harmonic transition-state theory on optB88-vdW//rev-vdW-DF2 run on Si3H8(ads) → SiH3SiH2SiH2(ads) + H(ads) on Me-amd-precovered (1.9 nm⁻²) Ni/Si-terminated NiSi(111), 1.54 nm² cell, Me-amd: N,N'-dimethylacetamidinate (remark: the same calculation in rev-vdW-DF2 missed its lab check on clean surfaces' barriers; the layer rearranges into a higher form than its reference, and a lower one may exist; an adsorbed state may be short-lived; it may split as it lands; the search may have missed a lower arrangement of the layer; the saddle is mainly another motion than the bond's breaking; may be too fast, as any rise to the separated fragments isn't counted; a reactant or product has no intact minimum) finished: log10 of the forward rate constant in s⁻¹ at 200 °C = 8.0, log10 of the forward rate constant in s⁻¹ at 300 °C = 8.6, log10 of the forward rate constant in s⁻¹ at 400 °C = 9.1
harmonic transition-state theory on RPBE//rev-vdW-DF2 run on reaction Al(CH3CH(CH2)CH3)Cl* → AlCl* + CH3CH(CH2)CH3* on Al/Cu-terminated θ-CuAl2(101) finished: log10 of the forward rate constant in s⁻¹ at 200 °C = 4.1, log10 of the forward rate constant in s⁻¹ at 300 °C = 5.6, log10 of the forward rate constant in s⁻¹ at 400 °C = 6.6, log10 of the reverse rate coefficient in s⁻¹ per surface site at 300 °C, for unit coverages of the reacting species = 4.7
harmonic transition-state theory on RPBE//rev-vdW-DF2 run on reaction Pt(MeCp)(CH3)3* + H* → Pt(MeCp)(CH3)2* + CH4* on Pt(111) finished: log10 of the forward rate constant in s⁻¹ at 200 °C, per site at unit coverages = -0.9, log10 of the forward rate constant in s⁻¹ at 300 °C, per site at unit coverages = 1.6, log10 of the forward rate constant in s⁻¹ at 400 °C, per site at unit coverages = 3.4
harmonic transition-state theory on r2SCAN+rVV10//rev-vdW-DF2 run on N2H4* → 2 NH2* on Cp-precovered Ir(111) (1.9 Cp/nm²), surface cell area 1.61 nm² (remark: the same calculation in rev-vdW-DF2 missed its lab check on clean surfaces' barriers; the layer has a lower arrangement that the search missed) finished: log10 of the forward rate constant in s⁻¹ at 200 °C = 8.3, log10 of the forward rate constant in s⁻¹ at 300 °C = 8.9, log10 of the forward rate constant in s⁻¹ at 400 °C = 9.4
harmonic transition-state theory on r2SCAN+rVV10//rev-vdW-DF2 run on CH3OH(ads) → CH2OH(ads) + H(ads) on Al/Cu-terminated η2-CuAl(001) in the b < c < a axis setting (remark: the same calculation in rev-vdW-DF2 missed its lab check on barriers) finished: log10 of the forward rate constant in s⁻¹ at 200 °C = -3.5, log10 of the forward rate constant in s⁻¹ at 300 °C = -0.9, log10 of the forward rate constant in s⁻¹ at 400 °C = 1.0, log10 of the reverse rate coefficient in s⁻¹ per surface site at 300 °C, for unit coverages of the reacting species = -0.5, log10 of the reaction probability per gas-surface collision at 300 °C = -7.8
harmonic transition-state theory on r2SCAN+rVV10//rev-vdW-DF2 run on TiSi2(111) surface reaction SiH3N(CH3)2* → SiH2N(CH3)2* + H* (C54 structure, Si-terminated slab, 5.9 at./nm² of preadsorbed I), surface cell area 1.36 nm² (remark: the same calculation in rev-vdW-DF2 missed its lab check on clean surfaces' barriers; an adsorbed state may be short-lived; the layer has a lower arrangement that the search missed; the saddle has no imaginary mode on a rigid slab; the surface itself rearranges; may be too fast, as any rise to the separated fragments isn't counted) finished: log10 of the forward rate constant in s⁻¹ at 200 °C = 1.6, log10 of the forward rate constant in s⁻¹ at 300 °C = 3.0, log10 of the forward rate constant in s⁻¹ at 400 °C = 3.9
harmonic transition-state theory on optB88-vdW//rev-vdW-DF2 run on *Si(CH3)3(OC(CH3)(CHC(CH3)(O))) → *acac + *Si(CH3)3 step on copper (111), acac: acetylacetonate (remark: the same calculation in rev-vdW-DF2 missed its lab check on barriers) finished: log10 of the forward rate constant in s⁻¹ at 200 °C = -3.7, log10 of the forward rate constant in s⁻¹ at 300 °C = -0.9, log10 of the forward rate constant in s⁻¹ at 400 °C = 1.1, log10 of the reverse rate coefficient in s⁻¹ per surface site at 300 °C, for unit coverages of the reacting species = 3.8, log10 of the reaction probability per gas-surface collision at 300 °C = -9.2
harmonic transition-state theory on rev-vdW-DF2 run on the reaction Ru(dmpd)2* → Ru(CH3C(CH)CHC(CH2)CH3)(dmpd)* + H* on Ru(0001) precovered with 0.6 dmpd per nm², 1.59 nm² cell, dmpd: 2,4-dimethylpentadienyl (remark: this method missed its lab check on clean surfaces' barriers; may be too fast, as any rise to the separated fragments isn't counted) finished: log10 of the forward rate constant in s⁻¹ at 200 °C = 12.4, log10 of the forward rate constant in s⁻¹ at 300 °C = 12.6, log10 of the forward rate constant in s⁻¹ at 400 °C = 12.7